Calculated properties

We ran PET-OMat-S (machine-learned potential) on Ba2CuB6O12 (space group R-3) and found that its lowest optical phonon frequency at Γ (imaginary shown as negative) is -124.8 cm^-1. When the Au-Cu-Sn-Bi compound AuCuSnBi (space group P3m1, trigonal) is calculated with DFT-PBE, the Debye temperature from elastic wave velocities is 171.7 K. We ran DFT-HSE06 on lutetium yttrium scandium oxide (Lu2YSc3O9) (space group P3m1, trigonal) (+3% equibiaxial strain in (0001), other strain components zero) and found that its theoretical band-gap energy is 4.92 eV. When columbite O2Ti (under uniaxial strain of +1.6% in the [001] direction) is calculated with GW (G0W0 from PBE), the theoretical minimum direct band gap is 4.055 eV. When unstrained O2Ti (anatase, I41/amd) is measured, the smallest direct gap is 3.5 eV. When In3GaO6 (space group R3) is calculated with HSE06@PBE, the theoretical band-gap energy is 2.62 eV. When Mo6BC3 (space group Amm2) is calculated with r2SCAN+rVV10+SOC, the V/N is 11.0 Å³/atom. We ran DFT (LDA) on iron thallium selenide (Fe3TlSe3) (space group P63/m, hexagonal) (FM spin arrangement) and found that its electronic density of states near the Fermi level (within about 0.4 eV) is 0.619 states/eV per atom, its spin polarization near the Fermi level is 25.74 % and its largest local magnetic moment (spin contribution) is 2.187 μ_B. We ran DFT-PBE on Nb2CoAlS2 (space group Pm) and found that its electronic density of states near the Fermi level (within about 0.2 eV) is 0.386 states/eV per atom.